First-principles data

| Compound | System | Functional | Remark | Result |
|---|---|---|---|---|
| amorphous In-Ga-Zn-O (In:Ga:Zn = 3:1:2) | Ga atom (bonded to 4 O at 1.83 to 1.89 Å) (the lower in coupling of 2 such), defect-free, quenched sample 5 | r2SCAN with semicore states | such values missed their lab check; a learned potential made the glass | C_Q(⁷¹Ga) 16.5 MHz |
| amorphous ternary oxide containing gallium and zinc in a mole ratio of 1 to 1 | Ga atom (bonded to 4 O; to 5 O without the defect; 3.71 Å from the defect) at an O vacancy (charge +2; the missing O was bonded to 1 Ga and 3 Zn; nearest metals Zn at 2.0 Å, Zn at 2.3 Å, Zn at 2.5 Å, Ga at 3.2 Å and Ga at 3.2 Å) | HSE06 on r2SCAN geometries | such values missed their lab check; a learned potential made the glass; includes a lasting rearrangement of the glass | C_Q(⁷¹Ga) -29.3 MHz |
| low-density amorphous InGaZnO4 (5.24 g/cm³) | Ga atom (bonded to 4 O; 3.15 Å from the defect) at interstitial H (charge -1; as H on metal; nearest metals Ga at 1.6 Å, Ga at 2.5 Å, In at 2.7 Å, Ga at 3.2 Å and Ga at 3.8 Å) | HSE06 on r2SCAN geometries | such values missed their lab check; a learned potential made the glass; usually not the lowest form at this charge | C_Q(⁷¹Ga) -15.1 MHz |
| a-Ga2O3 | Ga atom (bonded to 4 O; 3.29 Å from the defect) at interstitial H (charge -1; as a hydroxyl; nearest metals Ga at 2.6 Å, Ga at 2.6 Å, Ga at 2.8 Å, Ga at 2.9 Å and Ga at 3.1 Å) | DFT-r2SCAN | such values missed their lab check; a learned potential made the glass; metals trap two of the electrons, and in HSE06 such forms are almost never as stable as charge +1; includes a lasting rearrangement of the glass | C_Q(⁷¹Ga) 17.4 MHz; asymmetry parameter η of the electric field gradient tensor 0.76 |
| amorphous In-Ga-Zn-O (In:Ga:Zn = 1:1:2) | Ga atom (bonded to 4 O at 1.82 to 1.90 Å), defect-free, quenched sample 4 | DFT-r2SCAN | such values missed their lab check; a learned potential made the glass | C_Q(⁷¹Ga) 20.7 MHz; asymmetry parameter η of the electric field gradient tensor 0.52 |
| amorphous ternary oxide containing indium and gallium in a mole ratio of 1 to 2 | Ga atom (bonded to 5 O at 1.86 to 2.06 Å) (the higher in coupling of 2 such), defect-free, quenched sample 1 | r2SCAN with semicore states | such values missed their lab check; a learned potential made the glass | C_Q(⁷¹Ga) -17.7 MHz |
| amorphous In-Ga-Zn-O (In:Ga:Zn = 2:1:1) | Ga atom (bonded to 5 O; to 6 O without the defect; 4.00 Å from the defect) at an O vacancy holding one H (charge -1; as H on metal; the missing O was bonded to 4 In; nearest metals In at 1.9 Å, In at 2.4 Å, In at 2.7 Å, In at 2.9 Å and In at 3.5 Å) | HSE06 on r2SCAN geometries | such values missed their lab check; a learned potential made the glass; it may ionize in a larger cell; metals trap two of the electrons, and in HSE06 such forms are almost never as stable as charge +1; the sign means little, as η is near 1 | C_Q(⁷¹Ga) -7.3 MHz |
| amorphous Ga-Zn oxide (Ga:Zn = 1:2) | Ga atom (bonded to 4 O at 1.82 to 1.91 Å), defect-free, quenched sample 2 | r2SCAN with semicore states | such values missed their lab check; a learned potential made the glass | C_Q(⁷¹Ga) 25.2 MHz |
| amorphous ternary oxide containing gallium and zinc in a mole ratio of 5 to 1 | Ga atom (bonded to 4 O at 1.81 to 1.89 Å), defect-free, quenched sample 1 | r2SCAN with semicore states | such values missed their lab check; a learned potential made the glass | C_Q(⁷¹Ga) 24.5 MHz |
| amorphous In-Ga-Zn-O (In:Ga:Zn = 2:1:2) | Ga atom (bonded to 4 O; 3.82 Å from the defect) at interstitial H (charge -1; as a hydroxyl; nearest metals Zn at 2.6 Å, In at 2.7 Å, In at 2.7 Å, Zn at 2.9 Å and In at 2.9 Å) | DFT-r2SCAN | such values missed their lab check; a learned potential made the glass; it may ionize in a larger cell; metals trap two of the electrons, and in HSE06 such forms are almost never as stable as charge +1 | C_Q(⁷¹Ga) -16.4 MHz; asymmetry parameter η of the electric field gradient tensor 0.78 |
| amorphous In-Ga-Zn-O (In:Ga:Zn = 4:1:1) | Ga atom (bonded to 5 O; 3.59 Å from the defect) at an O vacancy holding one H (charge -1; as H on metal; the missing O was bonded to 2 In, 1 Ga and 1 Zn; nearest metals Zn at 1.8 Å, In at 1.8 Å, Zn at 2.5 Å, In at 2.7 Å and In at 3.5 Å) | LAK on r2SCAN geometries | such values missed their lab check; a learned potential made the glass; it may ionize in a larger cell; metals trap two of the electrons, and in HSE06 such forms are almost never as stable as charge +1 | C_Q(⁷¹Ga) 15.7 MHz |
| amorphous In-Ga-Zn-O (In:Ga:Zn = 1:3:2) | Ga atom (bonded to 4 O; 3.98 Å from the defect) at interstitial H (charge +1; as a hydroxyl; nearest metals Ga at 2.3 Å, Zn at 2.4 Å, Zn at 2.7 Å, Zn at 2.7 Å and Ga at 3.2 Å) | HSE06 on r2SCAN geometries | such values missed their lab check; a learned potential made the glass | C_Q(⁷¹Ga) 31.8 MHz |
| amorphous ternary oxide containing indium and gallium in a mole ratio of 1 to 5 | Ga atom (bonded to 4 O; to 5 O without the defect; 3.39 Å from the defect) at an O vacancy (charge +2; the missing O was bonded to 2 In and 2 Ga; nearest metals Ga at 2.0 Å, In at 2.4 Å, In at 3.0 Å, Ga at 3.1 Å and In at 3.3 Å) | LAK on r2SCAN geometries | such values missed their lab check; a learned potential made the glass; includes a lasting rearrangement of the glass | C_Q(⁷¹Ga) 22.6 MHz |
| amorphous In-Ga-Zn-O (In:Ga:Zn = 1:2:1) | Ga atom (bonded to 4 O at 1.80 to 1.93 Å) (the lower in coupling of 2 such), defect-free, quenched sample 3 | HSE06 on r2SCAN geometries | such values missed their lab check; a learned potential made the glass | C_Q(⁷¹Ga) -23.2 MHz |
| amorphous In-Ga-Zn-O (In:Ga:Zn = 2:3:1) | Ga atom (bonded to 4 O; 3.03 Å from the defect) at interstitial H (charge +1; as a hydroxyl; nearest metals Ga at 2.6 Å, In at 2.6 Å, Ga at 2.7 Å, In at 2.8 Å and In at 3.0 Å) | LAK on r2SCAN geometries | such values missed their lab check; a learned potential made the glass | C_Q(⁷¹Ga) 12.4 MHz |
| amorphous ternary oxide containing indium and gallium in a mole ratio of 1 to 1 | Ga atom (bonded to 4 O; 3.81 Å from the defect) at an O vacancy holding one H (charge +1; as H on metal; the missing O was bonded to 2 In and 1 Ga; nearest metals In at 1.8 Å, In at 2.0 Å, Ga at 2.8 Å, In at 3.6 Å and Ga at 3.7 Å) | DFT-r2SCAN | such values missed their lab check; a learned potential made the glass; includes a lasting rearrangement of the glass | C_Q(⁷¹Ga) -10.8 MHz; asymmetry parameter η of the electric field gradient tensor 0.54 |